nitrided SiO2 layer on (11-20)-oriented 4H-SiC, Si atom (bonded to 1 O at 1.63 Å, 1 N at 1.76 Å and 2 C at 1.86 to 1.89 Å; 1.9 Å from the defect's centre; 0.7 Å into the 4H-SiC from the interface) at a C dangling bond (backed by three Si) (charge 0; spin moment 1 μB; 0.8 Å into the 4H-SiC from the interface) in a stack by r2SCAN ΔSCF on HSE06 geometries (remark: atoms' shifts narrowly missed their lab check; one small model of the interface; the mean of any spin-split line; the frozen core made Si's shifts 12% too large in test molecules) => Si 2p chemical shift relative to the same atom in the absence of the defect -0.04 eV
nitrided SiO2 film on the Si(001) substrate, Si atom (bonded to 2 O at 1.61 to 1.66 Å, 1 N at 1.74 Å and 1 Si at 2.36 Å; 1.1 Å into the amorphous SiO2 from the interface) in a stack by HSE06 ΔSCF (remark: atoms' shifts narrowly missed their lab check; one small model of the interface; the frozen core made Si's shifts 12% too large in test molecules; includes this model's interface dipole) => Si 2p XPS peak shift towards higher binding energy from the average position inside the elemental silicon 2.51 eV